First-principles data

The band of the torsion of CH3 bonded to three Mo (mixed with the rock of CH3 bonded to three Mo; one mode per cell) at the reacting site after the step AlMe2(OiPr) → AlMe(OiPr)* + Me* on pristine Mo(110) (supercell cross-section 1.1 nm²) was studied in r2SCAN+rVV10 (remark: the product may have lower forms), where its contribution of the assigned motion to the band equals 49 %.
The band of the bend of OH bonded to Ga and In (mixed with the W-F stretch of F bonded to W; the 4th highest in wavenumber of 4 such; one mode per cell) at the reacting site after the step O-H* + O-WF5* → (O)2WF4* + HF (earlier: WF6 binds at O-H and loses F as HF) on a-InGaZnO₄ surface at a coverage of 6.9 OH/nm² (supercell cross-section 1.2 nm²) was studied in r2SCAN+rVV10 (remark: one small patch, and a learned potential made the glass; the product may have lower forms), where its contribution of the assigned motion to the band equals 61 %.
Within r2SCAN+rVV10, the band of the rock of CH3 bonded to two Si (mixed with the umbrella of CH3 bonded to two Si; one mode per cell) at the reacting site after the step SiMe3(NMe2) → SiMe3* + NMe2* on bare β-Si3N4(0001) (1.5 nm² cell) (remark: the product may have lower forms) is found to have a contribution of the assigned motion to the band of 71 %.